{"compound": "alpha-quartz SiO2", "space_group": "P3_121", "system": "neutral V_{O}, 27-atom cell, O-rich", "method": "r2SCAN+D4", "remark": "doubtful: it includes the strain energy of another functional's geometry", "defect formation energy [eV]": 5.89}
{"compound": "aluminum arsenide (AlAs)", "system": "neutral Al_{As}, 54-atom cell, Al-rich", "method": "LDA", "remark": "doubtful: it includes the strain energy of another functional's geometry", "defect formation energy [eV]": 2.70}
{"compound": "hexagonal europium gallium germanide (EuGaGe)", "space_group": "P6_3/mmc", "system": "neutral V_{Ga}, 36-atom cell, from the pure elements", "method": "MACE-MPA-0 (machine-learned potential)", "defect formation energy [eV]": 0.79}
{"compound": "orthorhombic C3N", "space_group": "Cmmm", "system": "neutral V_{N}, 32-atom cell, C-rich", "method": "r2SCAN+D4", "defect formation energy [eV]": 4.57}
{"compound": "trigonal Li2TeCl6", "space_group": "P-31m", "system": "neutral V_{Cl}, 27-atom cell, from the pure elements", "method": "r2SCAN+D3(BJ)", "defect formation energy [eV]": 2.13}
{"compound": "trigonal TiTa3Co7Cu intermetallic", "space_group": "P3m1", "system": "neutral Co_{Ta} (next to 12 Co, 3 Ta and 1 Ti), 36-atom cell, from the pure elements", "method": "r2SCAN", "remark": "doubtful", "defect formation energy [eV]": 0.00}
{"compound": "trigonal Ti3Mn8Al intermetallic", "space_group": "P3m1", "system": "neutral V_{Ti} (next to 1 Al, 12 Mn and 3 Ti), 36-atom cell, from the pure elements", "method": "optB88-vdW", "remark": "doubtful: it includes the strain energy of another functional's geometry", "defect formation energy [eV]": 3.84}
{"compound": "trigonal indium bismuth telluride (InBi4Te7)", "space_group": "P-3m1", "system": "neutral V_{Bi} (site 1 of 2), 36-atom cell, from the pure elements", "method": "HSE06+D3(BJ)", "remark": "doubtful: it includes the strain energy of another functional's geometry", "defect formation energy [eV]": 1.09}
{"compound": "orthorhombic InGa3As2Sb2", "space_group": "Pmm2", "system": "neutral V_{Ga} (site 1 of 2), 32-atom cell, from the pure elements", "method": "r2SCAN", "defect formation energy [eV]": 2.70}
{"compound": "HC2N3", "space_group": "Cmc21", "system": "neutral H vacancy, 48-atom cell, from the pure elements", "method": "mBEEF", "remark": "doubtful: it includes the strain energy of another functional's geometry", "defect formation energy [eV]": 2.09}
{"compound": "HfTiGe", "space_group": "P4/nmm", "system": "neutral Ge vacancy, 24-atom cell, from the pure elements", "method": "r2SCAN", "defect formation energy [eV]": 4.32}
{"compound": "triclinic Ba3Sr3Ca8 intermetallic", "space_group": "P-1", "system": "neutral V_{Ca} (next to 2 Ba, 6 Ca and 4 Sr), 28-atom cell, from the pure elements", "method": "MACE-MPA-0 (machine-learned potential)", "defect formation energy [eV]": 0.89}